Calculated properties

Calculations on CoNb2 [Fmmm] with optB88-vdW yield a density of states within about 0.2 eV of the Fermi level of 1.162 states/eV per atom, a mean Fermi velocity of 3.069 10⁵ m/s, a spin polarisation near the Fermi level of -3.34 % and a largest spin moment on one atom of 0.167 μB.

With DFT-r2SCAN, we obtain for NbZrC [P-62m] a density of states within about 0.2 eV of the Fermi level of 0.760 states/eV per atom.

With DFT-r2SCAN, we obtain for AlGa3N2P2 [P3m1] a density of states within about 0.2 eV of the Fermi level of 0.059 states/eV per atom.

Calculations on Mo2V5 [I4/mmm] (at p = 2.5 GPa) with DFT-PBEsol yield a density of states within about 0.2 eV of the Fermi level of 1.160 states/eV per atom.

Calculations on SnCuPdSc [F-43m] with r2SCAN+SOC yield a density of states within about 0.2 eV of the Fermi level of 0.343 states/eV per atom and a mean Fermi velocity of 5.541 10⁵ m/s.

With DFT-PBEsol, we obtain for Ti4PAsBiSb [P2/m] a density of states within about 0.2 eV of the Fermi level of 0.654 states/eV per atom, a shear modulus (Hill average) of 55.41 GPa, a Young's modulus (Hill average) of 142.1 GPa, a Poisson's ratio (Hill average) of 0.282, a longitudinal speed of sound in a polycrystal of 5.112 km/s and a transverse speed of sound in a polycrystal of 2.815 km/s.

Calculations on FeCaSrBaO6 [F-43m] with DFT-r2SCAN yield a density of states within about 0.2 eV of the Fermi level of 0.366 states/eV per atom, a spin polarisation near the Fermi level of -99.90 % and a largest spin moment on one atom of 2.395 μB.

With AM05, we obtain for PdRh2MgB [P4/mmm] a density of states within about 0.2 eV of the Fermi level of 0.858 states/eV per atom.